DFT results

| Compound | Symmetry | Case | Theory | γ_surf [J/m2] |
|---|---|---|---|---|
| AgNiAl(110) surface | I4mm | 4.2 Å film | SevenNet-0 (machine-learned potential) | 1.42 |